{"compound": "Ag₂CaC₂O₆", "space_group": "R3̄", "system": "Pb atom occupying an Ag lattice site, on 1 of 8 sublattice sites", "method": "r2SCAN meta-GGA", "net spin magnetization integrated over the cell [μ_B]": 1, "highest spin moment of any atom [μ_B]": 0.170}
{"compound": "Li₃SbNi₂O₆", "space_group": "C2/m", "system": "neutral Li interstitial, 36-atom supercell", "method": "r2SCAN meta-GGA", "net spin magnetization integrated over the cell [μ_B]": 11, "highest spin moment of any atom [μ_B]": 1.637}
{"compound": "Cr₂Hf₄CN₅", "space_group": "P3̄m1", "system": "neutral Hf monovacancy (next to 3 C and 3 N), 48-atom supercell", "method": "HSE06 hybrid DFT", "net spin magnetization integrated over the cell [μ_B]": 22.02, "highest spin moment of any atom [μ_B]": 2.894}
{"compound": "Al2TeSe4", "space_group": "I4/m", "system": "Cl substituting for Se, 1 in 16", "method": "DFT-LDA", "net spin magnetization integrated over the cell [μ_B]": 1, "highest spin moment of any atom [μ_B]": 0.326}